rev-vdW-DF2 gives Sn6As2PSe6 [C2/m] an average bond length from P to its 6 closest atoms of 2.804 Å and an average bond length from As to its 6 closest atoms of 2.856 Å.